Computed values

Q: What does HSE06 hybrid DFT give for triclinic InCd<sub>7</sub>P<sub>16</sub> (P1, #1) (carriers: holes)?
A: The smallest eigenvalue of the hole effective mass tensor (HSE06, spin-orbit interaction neglected) is 0.65 mₑ, the HSE06 hole effective mass along the heaviest direction without SOC is 5.78 mₑ, the assured m*<sub>DOS</sub>,h (HSE06, no SOC) is 1.06 mₑ, the hole Fermi surface complexity factor (HSE06, no SOC) is 1.0, the assured p-type complexity factor (non-SOC HSE06) is 1.0 and the min[E<sub>VB</sub>(k) − E_(VB−1)(k)] near the VBM (HSE06, SOC neglected) is 1.20 eV.